DFT results

With SevenNet-l3i5 (machine-learned potential), we obtain for the (001) face of rutile (titanium(IV) oxide) (film 5.9 angstroms in thickness) a surface energy σ of 0.9 J m-2. Experiment gives TiO2 (rutile, P42/mnm) a mean surface energy of 2.2 J/m² (anhydrous surface). With hybrid DFT (HSE06), we obtain for orthorhombic francium gallium phosphide FrGaP (space group Immm) an electronic DOS in a window of about ±0.4 eV centered on the Fermi energy of 0.097 states/eV per atom. Calculations on tetragonal barium copper arsenide BaCuAs (space group I4$_{1}$md) with DFT (PBEsol) yield an average volume per atom of 24 A^3/atom. Calculations on V$_{\mathrm{Hf}}^{0}$ (site 1 of 2) in rhombohedral ordered Hf$_{0.75}$Zr$_{0.25}$Co (space group R$\bar{3}$m) (32-atom supercell, referenced to the pure elements) with DFT (r2SCAN) yield a defect formation enthalpy ΔH$_{f}$ of 3.3 eV. Calculations on Pb$_{\mathrm{Bi}}$ in hexagonal Yb-Ag-Bi compound YbAgBi (space group P6$_{3}$mc) (1 out of 12) with DFT (r2SCAN) (remark: doubtful) yield an a of 4.829 Å, a c-axis length of 7.731 Å and an average bond length at the dopant site (10 nearest neighbors) of 3.168 Å. Calculations on tetragonal Pt-Pd compound Pt$_{5}$Pd$_{3}$ (space group P4/mmm) with DFT (r2SCAN) yield an a of 2.776 Å, a c-axis length of 15.68 Å, a density of 17.79 g/cc, a mean nearest-neighbor separation of 2.770 Å and a min. internuclear distance of 2.770 Å. With hybrid DFT (HSE06), we obtain for the (100) face of tetragonal copper silicide Cu$_{8}$Si (space group I4/mmm) (film 7.5 angstroms in thickness) a calculated electronic band gap of 0.0 eV. With DFT (PBEsol), we obtain for the (101) face of tetragonal ordered CoIn$_{0.2}$Al$_{0.8}$ (space group P4/mmm) (film 8.4 angstroms in thickness) a total magnetic moment per atom of 0.2 μB/atom. With MACE-MPA-0 (machine-learned potential), we obtain for hexagonal Bi1 Mn1 Sb1 Sc3 Zr3 (space group P$\bar{6}$) an average volume per atom of 22 A^3/atom. Calculations on monoclinic hafnium titanium palladium antimonide Hf$_{4}$Ti$_{2}$PdSb (space group Pm) with LAK yield an electronic DOS in a window of about ±0.4 eV centered on the Fermi energy of 0.923 states/eV per atom. With HSE06+D3(BJ), we obtain for monoclinic Rh1 S5 Sb3 Se3 (space group Cm) a calculated electronic band gap of 0.0 eV. Calculations on orthorhombic Y-Pt-Al compound Y$_{4}$PtAl$_{3}$ (space group Pmm2) with DFT (r2SCAN) yield an electronic DOS in a window of about ±0.4 eV centered on the Fermi energy of 0.762 states/eV per atom. Calculations on V$_{\mathrm{Ga}}^{0}$ (4-fold site) in rhombohedral barium gallium oxide Ba$_{6}$Ga$_{5}$O (space group R$\bar{3}$c) (24-atom supercell) with HISS (remark: doubtful: the average over energy may be far from the value at the Fermi level itself, and can even change the other way) yield an electronic DOS in a window of about ±0.4 eV centered on the Fermi energy of 0.469 states/eV per atom. With DFT-LDA, we obtain for monoclinic ordered In$_{0.6}$Al$_{0.4}$P (space group C2/m) an average volume per atom of 18 A^3/atom. Calculations on the (100) face of monoclinic sodium vanadium bromide Na$_{3}$VBr$_{6}$ (space group C2) (film 10.1 angstroms in thickness) with DFT (PBEsol) (remark: doubtful: the cells may differ in a second way, such as a distortion that only some of them made, so their differences needn't come from the stated change) yield an electron work function of 5.2 eV. With DFT-LDA, we obtain for monoclinic hafnium zirconium tantalum telluride HfZrTaTe$_{6}$ (space group Cm) an electronic DOS in a window of about ±0.4 eV centered on the Fermi energy of 0.486 states/eV per atom.